With HSE06, we obtain for MgCd<sub>2</sub>ZnO<sub>4</sub> (#8) an energy of formation of -1.54 eV/atom.

Calculations on Nb-site Cr (CrNb) in TiNb<sub>2</sub>Mo<sub>3</sub> (#123) (substitution level 1/8) with HSE06 (remark: doubtful: it includes the strain energy of another functional's geometry) yield a substitution energy of 1.61 eV.